| compound | space group | method | result |
|---|---|---|---|
| TlMnSe2 | R-3m | r²SCAN | unscreened intraband plasma energy 3.37 eV; smallest principal value of unscreened ħω_p 3.26 eV; lowest plasmon energy 17.63 eV; solar absorptivity of the opaque material 58 %; luminous transmittance of a 10 nm thick film 53 %; hyperbolic bandwidth 0.00 eV |
| InHf3N2 | P63/mmc | r²SCAN | unscreened intraband plasma energy 3.04 eV; lowest plasmon energy 15.11 eV; negative of the ratio of the real to the imaginary part of the permittivity at 633 nm 0.10; solar absorptivity of the opaque material 42 %; luminous transmittance of a 10 nm thick film 21 %; hyperbolic bandwidth 0.00 eV |
| Sc3Ni2Al4 | P-6 | r²SCAN | unscreened intraband plasma energy 3.19 eV; smallest principal value of unscreened ħω_p 1.40 eV; lowest plasmon energy 15.26 eV; negative of the ratio of the real to the imaginary part of the permittivity at 633 nm 0.07; solar absorptivity of the opaque material 41 %; luminous transmittance of a 10 nm thick film 21 % |
| Pd2NiGa | Fm-3m | r²SCAN | unscreened intraband plasma energy 4.48 eV; solar absorptivity of the opaque material 40 %; luminous transmittance of a 10 nm thick film 27 %; average imaginary part of the interband relative permittivity (800–2500 nm) 38 |
| L12 Ti3Al | Pm-3m | r²SCAN | unscreened intraband plasma energy 2.79 eV; lowest plasmon energy 16.59 eV; negative of the ratio of the real to the imaginary part of the permittivity at 633 nm 0.01; solar absorptivity of the opaque material 39 %; luminous transmittance of a 10 nm thick film 19 %; average imaginary part of the interband relative permittivity (800–2500 nm) 48 |
| LaNiPt2Al4 | R-3m | r²SCAN | unscreened intraband plasma energy 4.64 eV; smallest principal value of unscreened ħω_p 3.18 eV; lowest plasmon energy 15.42 eV; negative of the ratio of the real to the imaginary part of the permittivity at 633 nm 0.23; solar absorptivity of the opaque material 41 %; luminous transmittance of a 10 nm thick film 38 % |
| La2Pt3GeSi4 | P-4m2 | r²SCAN | unscreened intraband plasma energy 3.88 eV; smallest principal value of unscreened ħω_p 2.52 eV; lowest plasmon energy 16.00 eV; solar absorptivity of the opaque material 44 %; luminous transmittance of a 10 nm thick film 26 %; hyperbolic bandwidth 0.00 eV |
| Ag2RhGa | P4/mmm | r²SCAN | unscreened intraband plasma energy 4.55 eV; smallest principal value of unscreened ħω_p 3.08 eV; negative of the ratio of the real to the imaginary part of the permittivity at 633 nm 0.21; solar absorptivity of the opaque material 42 %; luminous transmittance of a 10 nm thick film 31 %; hyperbolic bandwidth 0.00 eV |